Simulation summary

When K2C8(BH4) (R3m) is calculated with DFT-PBEsol, the K0 is 68 GPa.
We ran DFT-r2SCAN on orthorhombic NaZnAlS3 (#31) and found that its K0 is 48 GPa.
When rock-salt ZrN (Fm-3m) is calculated with DFT-PBEsol, the K0 is 270 GPa. As measured, it has a bulk modulus of 248 GPa.
We ran r²SCAN+U on monoclinic LiCuO2 (#12) and found that its K0 is 92 GPa.
When trigonal Zr4P3Te2 (#164) is calculated with r²SCAN+D4, the K0 is 55 GPa.
We ran r²SCAN+rVV10 on cubic Cs4GeSe4 (#218) and found that its K0 is 18 GPa.
When Fe3Te (Pmmn) is calculated with DFT-r2SCAN, the K0 is 40 GPa.
When tetragonal CaThV2O8 (#82) is calculated with r²SCAN+U, the K0 is 128 GPa.
When tetragonal CaCoGe (#129) is calculated with DFT-r2SCAN, the K0 is 65 GPa.
We ran DFT-r2SCAN on hexagonal LiMgB3C3 (#182) and found that its K0 is 166 GPa.
When rhombohedral YZnAsO (#166) is calculated with r²SCAN+rVV10, the K0 is 102 GPa.
We ran DFT-r2SCAN on tetragonal tungsten bronze Ba3Ta5O15 and found that its K0 is 188 GPa.